Task: estimate the r²SCAN+rVV10 with HSE06 band edges result for PbBi2Te4 on PtSTe (remark: unreliable, as it has next to no gap; this method failed a lab check: barrier for holes).
Answer: Ev(PtSTe) - Ev(PbBi2Te4) 0.522 eV

Q: What does r²SCAN+rVV10 with HSE06 band edges give for a vertical CaI2/CdI2 heterostructure of monolayers (remark: this method failed a lab check: barrier for holes)?
A: The Ev(CdI2) - Ev(CaI2) is 0.424 eV.

Q: What does r²SCAN+rVV10 with HSE06 band edges give for a vertical BN/WTeSe heterostructure of monolayers (remark: this method failed a lab check: barrier for holes)?
A: The Ev(WTeSe) - Ev(BN) is 1.32 eV.

Q: What does r²SCAN+rVV10 with HSE06 band edges give for a vertical HfNCl/SiH heterostructure of monolayers (remark: this method failed a lab check: barrier for holes)?
A: The Ev(SiH) - Ev(HfNCl) is 1.91 eV.

Q: What does r²SCAN+rVV10 with HSE06 band edges give for a vertical HfSSe/MoTeSe heterostructure of monolayers (remark: this method failed a lab check: barrier for holes)?
A: The Ev(MoTeSe) - Ev(HfSSe) is 0.404 eV.

Q: What does r²SCAN+rVV10 with HSE06 band edges give for a vertical Bi2Te2Se/PtSeTe heterostructure of monolayers (remark: unreliable, as it has next to no gap; this method failed a lab check: barrier for holes)?
A: The Ev(PtSeTe) - Ev(Bi2Te2Se) is 0.708 eV.

Q: What does r²SCAN+rVV10 with HSE06 band edges give for a vertical GaSe/HfNBr heterostructure of monolayers (remark: this method failed a lab check: barrier for holes)?
A: The Ev(HfNBr) - Ev(GaSe) is -0.660 eV.

Task: estimate the r²SCAN+rVV10 with HSE06 band edges result for a vertical HfSe2/WSe2 heterostructure of monolayers (remark: this method failed a lab check: barrier for holes).
Answer: Ev(WSe2) - Ev(HfSe2) 0.630 eV